Computed values

orthorhombic MgHfSi2O7 (#74) | r2SCAN | shear modulus μ 160 GPa | E 399 GPa
tetragonal VNi12CuZn2 (#139) | r2SCAN | shear modulus μ 95 GPa | E 247 GPa
tetragonal Pt2Si3 (#115) | r2SCAN | shear modulus μ 46 GPa | E 125 GPa
GeSiSe4 (I-4) | r2SCAN | shear modulus μ 3 GPa | E 7 GPa
hexagonal Y3Hf2Ge3 (#193) | r2SCAN | shear modulus μ 63 GPa | E 155 GPa
monoclinic Ba4N2I (#10) | r²SCAN+rVV10 | shear modulus μ 12 GPa | E 32 GPa
tetragonal Sr4Sb2S (#122) | r²SCAN+rVV10 | shear modulus μ 19 GPa | E 47 GPa
tetragonal Ac3Co2Ni4B6C3 (#139) | PBEsol | shear modulus μ 74 GPa | E 194 GPa